Simulation summary

ordered In0.75Al0.25N [Cm], missing In atom (V(In)), on the 2a site, fractional coordinates 0.24, 0, 0.91 | HSE06 (remark: further charges may be stable) | (3+/2+) level relative to the valence band maximum: 0.56 eV | (3+/2+) level's depth below the conduction band minimum: 0.85 eV | (2+/+) level relative to the valence band maximum: 0.82 eV | (2+/+) level's depth below the conduction band minimum: 0.60 eV | (+/0) level relative to the valence band maximum: 1.40 eV | (+/0) level's depth below the conduction band minimum: 0.01 eV
As2Ba3O16P4 [C2/c], substitutional Sn impurity at the As site (Sn(As)) | r2SCAN with HSE06 band edges (remark: further charges may be stable) | (+/-) level relative to the valence band maximum: 2.33 eV | (+/-) level's depth below the conduction band minimum: 3.83 eV